Q: What does r²SCAN+SOC give for Ag2Br3ClCsTl [No. 1]?
A: The calculated band gap is 2.69 eV.

Q: What does HSE06 give for NiTa [No. 129]?
A: The density of states within about 0.2 eV of the Fermi level is 0.406 states/eV per atom and the mean Fermi velocity is 5.302 10⁵ m/s.

Task: estimate the HSE06 result for AsB3N2 [No. 21].
Answer: calculated smallest direct gap 1.634 eV

Q: What does LDA give for SnGe2Si2 [Imm2] (remark: doubtful: the gap is so narrow that the bands may be crossed or inverted)?
A: The calculated smallest direct gap is 0.073 eV.

Q: What does HSE06 give for L10 IrV (sheared by +3.6% between the [110] and [001] axes)?
A: The density of states within about 0.2 eV of the Fermi level is 0.762 states/eV per atom, the mean Fermi velocity is 5.894 10⁵ m/s, the energy relative to the unstrained cell is 8.936 meV/atom and the shear stress is 5.980 GPa.

Task: estimate the DD-r²SCANH result for Ca3S4Sr [No. 123].
Answer: calculated smallest direct gap 4.184 eV

Task: estimate the PBEsol result for CoRh4Ti5 [No. 123].
Answer: density of states within about 0.2 eV of the Fermi level 1.294 states/eV per atom

Q: What does r²SCAN give for polar orthorhombic O2Zr (remark: without LO-TO splitting)?
A: The highest zone-center phonon frequency is 724 cm⁻¹.
In experiments on O2Zr (monoclinic, P21/c), the highest zone-centre phonon is 757 cm⁻¹ (highest Raman-active mode, Raman spectroscopy).

Q: What does optB88-vdW give for CMgN2 [No. 122]?
A: The calculated smallest direct gap is 4.150 eV.

Q: What does HSE06 give for GeSi3V4 [No. 146]?
A: The density of states within about 0.2 eV of the Fermi level is 0.308 states/eV per atom.

Task: estimate the BEEF-vdW result for InS3Si [No. 162].
Answer: hole mass (harmonic mean over directions) 1.762 m_e

Q: What does PET-OMat-S (machine-learned potential) give for AuNbScTi [No. 99]?
A: The lowest optical phonon at the zone centre (negative if imaginary) is 101.6 cm⁻¹.

Task: estimate the r²SCAN result for Al3InP3Sb [No. 156] (same cell size and shape as InAl3P3As) (remark: without LO-TO splitting).
Answer: highest zone-center phonon frequency 488 cm⁻¹

Task: estimate the rVV10 result for Ti2PdTe3Se3 [R3] (on the lattice of PdPt2Te3Se3) (remark: without LO-TO splitting).
Answer: highest zone-center phonon frequency 226 cm⁻¹

Q: What does r²SCAN give for F6GaNb [No. 148]?
A: The volume is 22.6 Å³ per atom.

Q: What does vdW-DF3-opt2 give for CdI2-type HfTe2?
A: The density of states within about 0.4 eV of the Fermi level is 0.292 states/eV per atom.